GaAlSc2N4 (Pm, no. 6) (at a pressure of 5 GPa) was studied in HSE06, where its computed minimum direct band gap equals 2.826 eV.
Measurements on AgSbS2 (C2/c) find a band gap of 1.7 eV (miargyrite). Within mBJ, alpha-AgSbS2 (C2/c, no. 15) (starting from the monoclinic Cc structure) is found to have a computed minimum direct band gap of 1.923 eV.
InTeO3H (P-1) was studied in DD-r²SCANH, where its computed minimum direct band gap equals 3.714 eV and its median optical transition energy E_med equals 8.571 eV.
Cs2GeCl5Br (I4mm, no. 107) (under uniaxial strain of +3% in the [001] direction) was studied in DSH, where its computed minimum direct band gap equals 5.260 eV.